DFT results

With SCAN, we obtain for the barium zinc silicide BaZn3Si [I4mm] a density of states within about 0.2 eV of the Fermi level of 0.376 states/eV per atom.